{"formula": "amorphous In-Ga-Zn oxide (In:Ga:Zn = 1:2:1)", "case": "Ga atom (bonded to 5 O at 1.89 to 2.02 Å), defect-free, quenched sample 1", "xc": "HSE06 on r2SCAN geometries", "remark": "such values missed their lab check; a learned potential made the glass", "quadrupole coupling C_Q of ⁷¹Ga [MHz]": 15.2}
{"formula": "amorphous Ga2O3 (a-Ga2O3)", "case": "Ga atom (bonded to 4 O at 1.83 to 1.89 Å), quenched, defect-free, sample ID 4", "xc": "r2SCAN with semicore states", "remark": "such values missed their lab check; a learned potential made the glass; the sign means little, as η is near 1", "quadrupole coupling C_Q of ⁷¹Ga [MHz]": 11.1}
{"formula": "a-InGaZnO4 (low density, 5.53 g/cc)", "case": "Ga atom (bonded to 4 O at 1.83 to 1.86 Å), quenched, defect-free, sample ID 5", "xc": "LAK on r2SCAN geometries", "remark": "such values missed their lab check; a learned potential made the glass", "quadrupole coupling C_Q of ⁷¹Ga [MHz]": -5.4}
{"formula": "a-Ga-Zn-O (cation ratio Ga:Zn = 5:1)", "case": "Ga atom (bonded to 4 O; 3.92 Å from the defect) at an O vacancy holding one H (charge +1; as H on metal; the missing O was bonded to 3 Ga; nearest metals Ga at 1.8 Å, Ga at 2.2 Å, Ga at 2.4 Å, Ga at 3.3 Å and Ga at 3.5 Å)", "xc": "r2SCAN", "remark": "such values missed their lab check; a learned potential made the glass", "quadrupole coupling C_Q of ⁷¹Ga [MHz]": -15.6, "field-gradient asymmetry η": 0.22}